{"compound": "ZnSe", "system": "interstitial Ru diffusion, q = +2", "method": "r²SCAN", "remark": "The program warned of excitonic_instability at the lowest form or on the highest hop, so an electronic state may not be the lowest; At the highest saddle the closed shell isn't the lowest electronic state; If the spin changes on the way, to 2 unpaired electrons, the barrier in r2SCAN in the smaller cell could be as low as 1.50 eV; If the spin changes on the way, to 4 unpaired electrons, the barrier in r2SCAN could be as low as 1.34 eV", "E_m (3D) [eV]": 2.13}
{"compound": "NaBr", "system": "Na diffusion via vacancies, rock-salt, q = -1", "method": "RPA+ on HSE06's orbitals", "migration energy for a nearest-neighbour jump of 4.21 Å [eV]": 0.61}
{"compound": "HfO2", "space_group": "Pca21", "system": "In migration by the interstitial mechanism, polar orthorhombic, charge +3", "method": "HSE06", "remark": "r2SCAN's barrier changed by +0.53 eV from the smaller supercell to the larger, so it may not be converged in the cell's size", "[0 0 1] migration barrier [eV]": 2.29}
{"compound": "YOF", "system": "interstitial N diffusion, rhombohedral, q = -3", "method": "HSE06", "remark": "In r2SCAN a form with the displaced host atom further from the guest, or the host further rearranged, lies up to 0.5 eV below the lowest compact form; In r2SCAN the search met a form with two or more host atoms on other elements' sites, 1.3 eV under the path's top; this method missed its lab check", "diffusion barrier in the (0 0 1) plane [eV]": 2.34}
{"compound": "NaLiCdBr4", "space_group": "Imma", "system": "Li migration by the vacancy mechanism, charge: 1, path: the easiest", "method": "r2SCAN+rVV10 on a learned potential's paths", "migration energy [eV]": 0.20}
{"compound": "GaN", "system": "interstitial Sn diffusion, q = +2", "method": "r²SCAN", "remark": "this method missed its lab check", "diffusion barrier in the (0 0 1) plane [eV]": 1.33}
{"compound": "In2O3", "system": "interstitial Li diffusion, bixbyite, q = +1", "method": "HSE06", "remark": "this method missed its lab check", "E_m (3D) [eV]": 0.48}
{"compound": "LiTaO3", "space_group": "R3c, rhombohedral", "system": "interstitial Si diffusion, rhombohedral, q = +2", "method": "HSE06", "E_m (3D) [eV]": 3.02}
{"compound": "SiC", "system": "Ta migration by the interstitial mechanism, 4H, charge 0, unpaired electrons: 1", "method": "r²SCAN", "remark": "this method missed its lab check", "diffusion barrier in the (0 0 1) plane [eV]": 1.97}
{"compound": "Na2Ho2B2TeO10", "space_group": "P2_1/c, monoclinic", "system": "interstitial Na diffusion, ion charge: 1, path: the easiest", "method": "r2SCAN on a learned potential's paths", "migration energy [eV]": 0.17}
{"compound": "cubic antiperovskite Ca3BiN", "system": "interstitial N diffusion, path: the easiest", "method": "HSE06 on a learned potential's paths", "migration energy [eV]": 1.09}
{"compound": "Ge", "system": "interstitial H diffusion, q = +1", "method": "CCSD(T) embedded in RPA+", "remark": "The program warned of gap_may_close", "E_m (3D) [eV]": 0.59}
{"compound": "ZrCoRu2B", "space_group": "P4/mmm", "system": "Ru migration by the vacancy mechanism, path: the easiest", "method": "r2SCAN on a learned potential's paths", "migration energy [eV]": 3.26}
{"compound": "ZnO", "system": "interstitial Br diffusion, q = +1", "method": "HSE06", "remark": "In r2SCAN a form with the displaced host atom further from the guest, or the host further rearranged, lies up to 0.2 eV below the lowest compact form; this method missed its lab check", "diffusion barrier in the (0 0 1) plane [eV]": 0.60}
{"compound": "Al2O3", "space_group": "C2/m, monoclinic", "system": "interstitial La diffusion, θ-phase, q = +3", "method": "r²SCAN", "[0 1 0] migration barrier [eV]": 1.62, "upper-bound migration energy E_m parallel to the (2 0 -1) plane [eV]": 2.71, "upper bound for the barrier height of long-range 3-D migration [eV]": 3.34}
{"compound": "InGaAs2", "space_group": "P-4m2, tetragonal", "system": "interstitial Cl diffusion, ordered zinc-blende, q = +1", "method": "HSE06", "migration energy in the (0 0 1) plane [eV]": 1.21}
{"compound": "Al2(CN2)3", "space_group": "R-3c, rhombohedral", "system": "Al diffusion via vacancies, ion charge: 3, path: the easiest", "method": "HSE06 on a learned potential's paths", "migration energy [eV]": 1.71}
{"compound": "L21 Ni2HfAl", "system": "interstitial Ni diffusion, path: the easiest", "method": "r2SCAN on a learned potential's paths", "migration energy [eV]": 0.01}
{"compound": "GaP", "system": "interstitial Au diffusion, q = +1", "method": "HSE06", "E_m (3D) [eV]": 0.37}
{"compound": "LaAlO3", "system": "W migration by the interstitial mechanism, rhombohedral, charge +2, unpaired electrons: 2", "method": "RPA+ on r2SCAN's orbitals", "remark": "If the spin changes on the way, to 0 unpaired electrons, the barrier in r2SCAN could be as low as 1.05 eV, or lower if opposite spins part; If the spin changes on the way, to 0 unpaired electrons, the barrier in HSE06 could be as low as 1.02 eV, or lower if opposite spins part; this method missed its lab check", "[1 2 -1] migration barrier [eV]": 1.72}
{"compound": "ZrO2", "system": "Nb migration by the vacancy mechanism, monoclinic, on Zr's site, paired with a vacancy of Zr, charge -3", "method": "HSE06", "remark": "this method missed its lab check", "[0 0 1] migration barrier [eV]": 3.19}
{"compound": "BN", "system": "interstitial F diffusion, zinc-blende, q = +1", "method": "HSE06", "remark": "r2SCAN's barrier changed by +0.38 eV from the smaller supercell to the larger, so it may not be converged in the cell's size; r2SCAN's value in the smaller cell, where this and the later corrections are taken, differs from the larger cell's by 0.23 eV; this method missed its lab check", "E_m (3D) [eV]": 2.10}
{"compound": "ZnS", "space_group": "F-43m", "system": "Hf migration by the interstitial mechanism, zinc-blende, charge +2", "method": "r²SCAN", "E_m (3D) [eV]": 0.76}
{"compound": "YF3", "system": "Li migration by the interstitial mechanism, orthorhombic, charge +1", "method": "HSE06", "remark": "this method missed its lab check", "[0 1 0] migration barrier [eV]": 1.08}
{"compound": "NaH", "system": "H diffusion via vacancies, rock-salt, q = +1", "method": "RPA+ on r2SCAN's orbitals", "migration energy for a nearest-neighbour jump of 3.39 Å [eV]": 0.50}
{"compound": "AlAs", "system": "interstitial Ge diffusion, q = +2", "method": "RPA+ on r2SCAN's orbitals", "E_m (3D) [eV]": 1.59}
{"compound": "half-Heusler ScPdSb", "space_group": "F-43m, cubic", "system": "Sc diffusion via vacancies, path: the easiest", "method": "HSE06 on a learned potential's paths", "migration energy [eV]": 2.08}
{"compound": "Ba2Mn2OSe2F2", "space_group": "I4/mmm, tetragonal", "system": "interstitial F diffusion, ion charge: -1, path: the easiest", "method": "HSE06 on a learned potential's paths", "migration energy [eV]": 0.31}
{"compound": "rutile MgF2", "system": "interstitial F diffusion, ion charge: -1, path: the easiest", "method": "HSE06 on a learned potential's paths", "migration energy [eV]": 0.00}
{"compound": "MgCd7Te8", "space_group": "F-43m, cubic", "system": "interstitial Mg diffusion, ion charge: 2, path: the easiest", "method": "r2SCAN+rVV10 on a learned potential's paths", "migration energy [eV]": 0.65}
{"compound": "Sc2O3", "space_group": "Ia-3, cubic", "system": "interstitial Au diffusion, bixbyite, q = +1", "method": "r²SCAN", "E_m (3D) [eV]": 1.27}
{"compound": "InNbO4", "space_group": "P2/c", "system": "In migration by the vacancy mechanism, charge: 3, path: the easiest", "method": "r2SCAN on a learned potential's paths", "migration energy [eV]": 2.39}